PBEsol ΔSCF on r2SCAN+rVV10 geometries run on dried amorphous SiO2, with strained, exposed Si and 1.4 free OH per nm², C atom (bonded to 3 C) of intact adsorbed benzaldehyde, coverage 0.69 per nm² (remark: its lab check passed, but had no case like this; one small patch, and a learned potential made the glass; the surface is metastable, as it has a lower form; at best metastable, as a reacted form is lower) finished: C 1s binding energy (referenced to the vacuum level of the adsorbate-free surface, calibrated to one measured line) = 291.62 eV